* SiMe3F adsorbed on bare monoclinic ZrO2(-111), undissociated, 0.75 molecules/nm²: r2SCAN+rVV10 (remark: at best metastable, as a reacted form is lower in r2SCAN+rVV10) shortest adsorbate–surface F–Zr distance 2.34 angstrom, largest change in Si-F bond length on adsorption 0.053 angstrom, largest change in Si-C bond length on adsorption -0.011 angstrom